First-principles data

TaMoAs2I2 (space group Cm), +2% uniaxial strain along [010], other dimensions held by PBE+D3(BJ) => computed bandgap energy 0.00 eV
Cd3HgTe4 (space group Cm), -0.5% biaxial strain in the (010) plane by HSE06@PBE => computed bandgap energy 1.02 eV [measured: Cd0.75Hg0.25Te (alloy, F-43m): optical gap 1.03 eV (film, electrodeposited, annealed at 300 C, optical absorption)]
CaRbBr₂I (space group Pmma, orthorhombic) by DFT-PBE => lowest zone-center optical phonon frequency (negative if imaginary) -29.13 cm^-1
Ba2ZrTiO6 (space group P4/mmm), +2% uniaxial strain along [001], other dimensions held by DFT-r2SCAN (remark: doubtful) => directionally averaged hole effective mass (harmonic mean) 1.338 m₀
ScIn3O6 (space group R32), R32 order with 50% unlike pairs by DFT-PBEsol (remark: doubtful: it includes the strain energy of another functional's geometry) => relative energy vs. R3 ordering 0.819 meV atom⁻¹
VOTe (space group Cmmm) by DFT-PBEsol => density ρ 6.708 g/cm^3, mean NN distance 2.181 angstrom, unit-cell parameter a 6.372 angstrom, lattice parameter b 9.865 angstrom, unit-cell edge length c 3.064 angstrom, avg. NN distance at the Te site (3 neighbors) 2.696 angstrom
HfTi7Si8 (space group Pm), -4.5% biaxial strain in the (001) plane by DFT-PBEsol => near-Fermi-level density of states (DOS, window half-width ≈ 0.4 eV) 0.417 states/eV per atom, strain-induced change in total energy 59.59 meV atom⁻¹, average in-plane stress (tensile positive) -13.97 GPa
ordered Sn₀.₅Ge₀.₅O₂ (space group P2₁/c, monoclinic), -0.5% biaxial strain in the (001) plane by vdW-DF2 => cell volume per atom 12.1 Å³/atom
WZrTe₈ (space group P422, tetragonal), +3.6% biaxial strain in the (001) plane, other dimensions held by DFT-PBEsol => mean NN distance 2.850 angstrom, shortest W nearest-neighbour distance 2.839 angstrom, longest center-to-vertex distance in the W coordination polyhedron 2.839 angstrom
lanthanum monoxide (LaO) (space group Fm-3m, cubic) by WC => computed bandgap energy 0.00 eV [measured: band gap 0 eV (NaCl type, metallic, no gap)]
ordered Sc₀.₇₅Al₀.₂₅N (space group R-3m, rhombohedral), -0.75% biaxial strain in the (10-10) plane by DFT-PBE => cell volume per atom 10.7 Å³/atom
WSi₂C₃ (space group P3m1, trigonal) by DFT-PBE => cell volume per atom 11.4 Å³/atom
Zn₄CdMgO₆ (space group Cm, monoclinic) by PBE+D3(BJ) => conduction-band effective mass 0.15 m₀
Tl (space group P63/mmc), +0.5% biaxial strain in the (0001) plane by DFT-PBEsol => near-Fermi-level density of states (DOS, window half-width ≈ 0.2 eV) 0.414 states/eV per atom, mean Fermi speed 11.42 10⁵ m/s, strain-induced change in total energy 0.238 meV atom⁻¹, average in-plane stress (tensile positive) 0.296 GPa
Rh3Ge (space group Pm-3m) by DFT-PBE => bulk modulus K 214 GPa
GaCrO₃ (space group R32, rhombohedral), +0.75% biaxial strain in the (0001) plane by DFT-PBEsol => total magnetic moment per atom 0.00 μB/atom
ordered W₀.₅Mo₀.₅Al₅ (space group P312, trigonal), +1.5% uniaxial strain along [1-100], other dimensions held by DFT-r2SCAN => near-Fermi-level density of states (DOS, window half-width ≈ 0.4 eV) 0.171 states/eV per atom, strain-induced change in total energy 2.722 meV atom⁻¹, uniaxial normal stress (compression negative) 3.804 GPa
HgCdSSe (space group R3m, rhombohedral), -0.5% uniaxial strain along [0001] by DFT-r2SCAN => cell volume per atom 27.5 Å³/atom
GaAuGeSe₄ (space group I-4, tetragonal) by DFT (LDA) => conduction-band effective mass 0.07 m₀
Zn₂HgTe₃ (space group P3m1, trigonal) by PET-OMat-S (machine-learned potential) => cell volume per atom 31.9 Å³/atom
211 MAX phase vanadium aluminium carbide, +2% biaxial strain in the (0001) plane, other dimensions held by DFT-r2SCAN => mean NN distance 2.211 angstrom, shortest Al nearest-neighbour distance 2.758 angstrom, longest center-to-vertex distance in the Al coordination polyhedron 2.945 angstrom
Sn₂ZnMgO₆ (space group R3, rhombohedral), +2% biaxial strain in the (0001) plane by PET-OMat-S (machine-learned potential) => cell volume per atom 12.1 Å³/atom
Sn4S7Se (space group R3m), +1.2% biaxial strain in the (0001) plane by PW91 => conduction-band effective mass 0.40 m₀
RhCo4Ni (space group P3m1), +2.25% uniaxial strain along [1-100] by BLYP => total magnetic moment per atom 1.30 μB/atom